First-principles data

cubic LaSe (100) on a hexagonal perovskite Ba₅Nb₄O₁₅ (0001) substrate / r²SCAN+rVV10 with HSE06 band edges (remark: this method failed a lab check: a barrier's change between two metals on one substrate) / Schottky barrier height for electrons 0.50 eV / Schottky barrier height for holes 3.60 eV
cubic CaF₂ (111)/rhombohedral GeTe (112̄0) heterojunction / r²SCAN+rVV10 with HSE06 band edges / valence band discontinuity ΔEv (positive if higher in CaF₂) -5.50 eV / conduction band discontinuity ΔEc (positive if higher in CaF₂) 3.29 eV
rhombohedral SrCN₂ (011̄2)/monoclinic Ba₂ZnO₃ (001) heterojunction / r²SCAN+rVV10 with HSE06 band edges / valence band discontinuity ΔEv (positive if higher in SrCN₂) 0.61 eV / conduction band discontinuity ΔEc (positive if higher in SrCN₂) 0.55 eV
cubic HfO₂ (110)/tetragonal GeO₂ (110) heterojunction / r²SCAN+rVV10 with HSE06 band edges / valence band discontinuity ΔEv (positive if higher in HfO₂) 0.76 eV / conduction band discontinuity ΔEc (positive if higher in HfO₂) 2.44 eV
rhombohedral PdCoO₂ (011̄5) on an orthorhombic Ag₂BaSnSe₄ (010) substrate / r²SCAN+rVV10 / d_min (film–substrate) 2.39 Å / interface dipole potential step ΔV -0.75 eV
I4/mmm Ba2ZnN2(001) on Pnnm FeAs2(101) / r²SCAN+rVV10 with HSE06 band edges / valence band discontinuity ΔEv (positive if higher in Ba₂ZnN₂) -0.72 eV / conduction band discontinuity ΔEc (positive if higher in Ba₂ZnN₂) -0.86 eV
Al₀.₆₂₅Ga₀.₃₇₅As₀.₃₇₅P₀.₆₂₅–In₀.₂₅Ga₀.₇₅As₀.₂₅P₀.₇₅ heterointerface grown on GaP(110) / HSE06+SOC / conduction band discontinuity ΔEc (positive if higher in In₀.₂₅Ga₀.₇₅As₀.₂₅P₀.₇₅) 0.021 eV / valence band discontinuity ΔEv (positive if higher in Al₀.₆₂₅Ga₀.₃₇₅As₀.₃₇₅P₀.₆₂₅) -0.418 eV / calculated energy gap of Al₀.₆₂₅Ga₀.₃₇₅As₀.₃₇₅P₀.₆₂₅ 1.839 eV / calculated energy gap of In₀.₂₅Ga₀.₇₅As₀.₂₅P₀.₇₅ 1.441 eV
Cr₃Ga on an O-terminated diamond (111) substrate / r²SCAN with HSE06 band edges (remark: this method failed its lab check) / Schottky barrier height for electrons 2.61 eV / Schottky barrier height for holes 2.69 eV
Ni (111)/NaTaO₃ (001) stack / r²SCAN+rVV10 with HSE06 band edges / Schottky barrier height for electrons 0.39 eV
MoP on a 3C-SiC (110) substrate / r²SCAN with HSE06 band edges (remark: this method failed its lab check) / Schottky barrier height for electrons 0.50 eV / Schottky barrier height for holes 1.72 eV
orthorhombic SiSe₂ (110) on a rhombohedral RbLuS₂ (0001) substrate / r²SCAN+rVV10 / work of separation W_sep 0.25 J/m^2 / d_min (film–substrate) 3.32 Å / interface dipole potential step ΔV 2.16 eV
a-Al₂O₃ with a largely disordered Ca₃Sc metal gate, with 4.5 O/nm² at the interface / DFT (r2SCAN) (remark: a learned potential made the glass) / vacuum work function of the separated metal slab 2.878 eV
a-Zr₀.₉Al₀.₁O₁.₉₅/GaN heterojunction / r²SCAN with hybrid band edges (remark: a learned potential made the glass) / valence band discontinuity ΔEv (positive if higher in GaN) 1.034 eV
GaTe on HgI2 / HSE06 with r²SCAN's spin-orbit shift / calculated energy gap of HgI₂ 2.560 eV / calculated energy gap of GaTe 2.105 eV
Se in place of N at the interface of Pt(001) on GaN(0001), 1.42×10¹⁴ per cm² / hybrid DFT (HSE06) (remark: the cell has a built-in field; a lone dopant may differ; an idealized interface; the same calculation in r2SCAN failed its lab check on Si and Ge) / electron barrier height 1.81 eV / valence-band Schottky barrier 1.39 eV
Mg₀.₉₃₇₅Cd₀.₀₆₂₅S–AlSb₀.₂₅P₀.₇₅ heterointerface grown on Ge(110) / HSE06+SOC / valence band discontinuity ΔEv (positive if higher in Mg0.9375Cd0.0625S) -2.420 eV / calculated energy gap of Mg0.9375Cd0.0625S 4.264 eV / calculated energy gap of AlSb0.25P0.75 1.540 eV